Computed values

1. indium molybdenum oxide In6MoO12 in R-3, #148: GGA-PBEsol volume 12 Å³/atom
2. Fe-Mn-Pd-Ni compound Fe3Mn2PdNi6 in Pmm2, #25: GGA-PBEsol (remark: doubtful) density of states within about 0.4 eV of the Fermi level 1.041 states/eV per atom, spin polarisation near the Fermi level -32.29 %, largest spin moment on one atom 2.930 μB
3. Pd-Pt-Ni compound PdPt4Ni3 in I4/mmm, #139: r2SCAN+rVV10 density of states within about 0.2 eV of the Fermi level 0.856 states/eV per atom, spin polarisation near the Fermi level -52.84 %, largest spin moment on one atom 1.025 μB
4. Ba-Bi compound BaBi in P63/mmc, #194: vdW-DF-C09 volume 43 Å³/atom
5. Sr3Rh7Cu2 in R-3m: BEEF-vdW density of states within about 0.4 eV of the Fermi level 1.166 states/eV per atom
6. Os-Au compound Os4Au5 in I4/mmm, #139: r²SCAN density 20.14 g/cm³, mean distance to the nearest neighbour 2.662 Å, lattice constant a 8.604 Å, lattice constant c 3.889 Å, mean distance from the Au site to its 12 nearest neighbours 2.869 Å
7. Co-Cu compound Co3Cu5 in P4/mmm, #123: MACE-MPA-0 (machine-learned potential) volume 12 Å³/atom
8. Ta-Cu-Ni compound Ta12Cu3Ni in I4/mmm, #139: r2SCAN+rVV10 formation energy 0.1 eV/atom
9. RbKGeF6 in P312: PBE0 calculated band gap 8.9 eV
10. manganese indium silicide MnInSi in Pnma, #62: GGA-PBEsol formation energy 0.2 eV/atom
11. barium zinc oxide Ba2ZnO3 in Immm, #71: GW (G0W0@HSE06) calculated smallest direct gap 2.328 eV
12. tantalum titanium phosphide TaTi3P2 in I4mm, #107: r²SCAN (remark: doubtful: the average over energy may be far from the value at the Fermi level itself, and can even change the other way) density of states within about 0.2 eV of the Fermi level 0.534 states/eV per atom